Simulation summary

WC predicts that LaPdGa2Si (Imm2) has an electronic density of states near the Fermi level (within about 0.2 eV) of 0.264 states/eV per atom.
r²SCAN+rVV10 predicts that LaCoZn (P6̄2m) has an electronic density of states near the Fermi level (within about 0.2 eV) of 0.660 states/eV per atom.
DFT (PBEsol) gives HfZr₂NbN₄(112̄0) surface (R3m) (7.9 Å slab) an electronic density of states near the Fermi level (within about 0.2 eV) of 0.484 states/eV per atom.
r²SCAN+D3(BJ) predicts that a 2D sheet of ZrSnSe₄ (P2/m) (1-layer) has an electronic density of states near the Fermi level (within about 0.2 eV) of 0.141 states/eV per atom.
HSE06 hybrid DFT predicts that BaAuNiSn₂(100) surface (P4/nmm) (7.0 Å slab) has an electronic density of states near the Fermi level (within about 0.2 eV) of 0.447 states/eV per atom.
HSE12s predicts that a (100) film of MgY4In3 (about 10 Å thick ({110} on the underlying cubic axes), with Pb for the outermost In) has an electronic density of states near the Fermi level (within about 0.2 eV) of 0.616 states/eV per atom.
DFT (PBEsol) gives Mg₄Sc₅Al(110) surface (P4/mmm) (7.4 Å slab) an electronic density of states near the Fermi level (within about 0.2 eV) of 1.290 states/eV per atom.
DFT-LDA predicts that the (11-20) surface of CaIrGaAl (R3m) (4.3 Å film) has an electronic density of states near the Fermi level (within about 0.2 eV) of 0.560 states/eV per atom.
DFT (PBEsol) predicts that Fe₃Ir(100) surface (Pmmn) (8.0 Å slab) (remark: doubtful) has an electronic density of states near the Fermi level (within about 0.2 eV) of 1.141 states/eV per atom, a spin polarisation in the vicinity of the Fermi level of -19.21 % and a largest atomic spin magnetic moment of 2.281 μB.
DFT (PBEsol) predicts that RhAu₈(001) surface (I4/mmm) (8.1 Å slab) has an electronic density of states near the Fermi level (within about 0.2 eV) of 0.639 states/eV per atom.
r²SCAN+SOC predicts that Cs₂NbCl₄I₂(100) surface (I4/mmm) (3.9 Å slab) has an electronic density of states near the Fermi level (within about 0.2 eV) of 1.282 states/eV per atom.
DFT-LDA predicts that CaPt₂AlGe (P4/nmm) has an electronic density of states near the Fermi level (within about 0.2 eV) of 0.586 states/eV per atom.